r2SCAN+SOC gives hafnium on the zirconium site (Hf_Zr) in cubic ScZrRuFe (space group F-43m, no. 216) (1 of 8 replaced) (remark: doubtful) a DOS within ~0.4 eV of EF of 0.810 states/eV per atom.
r2SCAN predicts that a neutral vacant strontium site (Va_Sr) in tetragonal SrRhGe2Si (space group I4mm, no. 107) (calculated in a cell of 45 atoms) has a DOS within ~0.4 eV of EF of 0.385 states/eV per atom.
r2SCAN+SOC gives tin on the vanadium site (Sn_V) in tetragonal Ti3VC2N2 (space group P4/mmm, no. 123) (1 of 4 replaced) a DOS within ~0.4 eV of EF of 0.399 states/eV per atom.
HSE06 gives Ba substituting for La in La2Pt6PdB (space group R-3m) (1 in 8) a DOS within ~0.4 eV of EF of 0.414 states/eV per atom.
r2SCAN+D3(BJ) predicts that nitrogen on the oxygen site (N_O) in cubic La3AlO (space group Pm-3m, no. 221) (1 of 8 replaced) has a DOS within ~0.4 eV of EF of 0.584 states/eV per atom.
r2SCAN+rVV10 gives Fe substituting for Ir (next to 7 Ir and 5 Ti) in TiIr2 (space group C2/m) (1 in 24) a DOS within ~0.4 eV of EF of 0.575 states/eV per atom, a spin polarization around the Fermi energy of -1.97 %, a M_tot per cell of 1.979 μ_B and a largest single-site spin moment (m_max) of 2.704 μ_B.
HSE06 gives tetragonal Sc3AuO (space group I4/mcm, no. 140) a DOS within ~0.4 eV of EF of 0.208 states/eV per atom.
r2SCAN+SOC gives a neutral C interstitial in Hf2Ta2C3N (space group Pmmm) (32-atom cell) a DOS within ~0.4 eV of EF of 0.212 states/eV per atom.